Calculated properties

* Ti5Pd (space group P4/mmm): r2SCAN+SOC DOS near EF (about ±0.4 eV) 1.195 states/eV per atom
* ScCo4Al (space group F-43m), Ni_Co defect, sublattice concentration 1/16: SOGGA11 DOS near EF (about ±0.4 eV) 1.271 states/eV per atom, near-EF spin polarization -35.13 %, net spin magnetic moment per cell 10.43 Bohr magnetons, largest local magnetic moment (spin contribution) 0.803 Bohr magnetons
* Sc25Cd2N27 (space group R-3m), far pair: HSE06 hybrid DFT DOS near EF (about ±0.4 eV) 0.189 states/eV per atom
* Ti2V4MoWSi4 (space group Cm): r2SCAN+SOC DOS near EF (about ±0.4 eV) 0.666 states/eV per atom